Formula; Space group; Theory; Result; measured
orthorhombic WRe3Fe4P4; Pmc21; r2SCAN; "volumetric mass density 12.91 g/cm³; energy relative to competing phases 44 meV/atom; electronic density of states at the Fermi level N(EF) 0.34 per eV per atom"; -
rhombohedral KNO3; R-3m; r2SCAN+rVV10; "volumetric mass density 2.24 g/cm³; E_coh 3.91 eV/atom"; "KNO3 (Pnma): cohesive energy 1804.1 kJ/mol, or 3.7396 eV per atom (enthalpy of atomisation at 298 K); KNO3 (orthorhombic, Pnma): density 2.11 g/cm³ (298 K)"
tetragonal Cr2Si; I4/mcm; r2SCAN; "volumetric mass density 5.41 g/cm³; energy relative to competing phases 98 meV/atom; E_coh 3.97 eV/atom; electronic density of states at the Fermi level N(EF) 0.76 per eV per atom"; -
orthorhombic La3SnC; Pnma; r2SCAN; "volumetric mass density 6.42 g/cm³; energy relative to competing phases 66 meV/atom; E_coh 5.08 eV/atom; electronic density of states at the Fermi level N(EF) 0.59 per eV per atom"; -
monoclinic Mo6Ni3GeN2; C2; r2SCAN; "volumetric mass density 9.54 g/cm³; energy relative to competing phases 48 meV/atom; E_coh 5.34 eV/atom; electronic density of states at the Fermi level N(EF) 0.52 per eV per atom"; -
orthorhombic La2PbBi; Cmcm; r2SCAN; "volumetric mass density 8.12 g/cm³; energy relative to competing phases 13 meV/atom; E_coh 4.28 eV/atom; electronic density of states at the Fermi level N(EF) 0.49 per eV per atom"; -
trigonal Ga3AlTe4; P3m1; r2SCAN+rVV10; "volumetric mass density 5.05 g/cm³; energy relative to competing phases 5 meV/atom; E_coh 3.27 eV/atom"; -
cubic Ag24BiO4(PO4)7; I23; r2SCANh; "volumetric mass density 6.61 g/cm³; energy relative to competing phases 26 meV/atom"; -
tetragonal Ag20Bi3RuF32; I-4; HSEsol; "volumetric mass density 7.60 g/cm³; energy relative to competing phases 37 meV/atom"; -
tetragonal Li3InSe2Cl2; P-4m2; r2SCAN+rVV10; "volumetric mass density 3.30 g/cm³; energy relative to competing phases 23 meV/atom; E_coh 3.50 eV/atom"; -
cubic CsBaBiTeO6; F-43m; r2SCAN; "volumetric mass density 7.38 g/cm³; energy relative to competing phases 57 meV/atom; E_coh 4.18 eV/atom"; -
monoclinic TeO2; C2/c; r2SCAN+rVV10; "volumetric mass density 6.02 g/cm³; energy relative to competing phases 40 meV/atom; E_coh 3.82 eV/atom"; "TeO2 (P41212): cohesive energy 3.57 eV per atom (heats of formation); TeO2 (α (paratellurite), P41212): density 6 g/cm³ (single crystal)"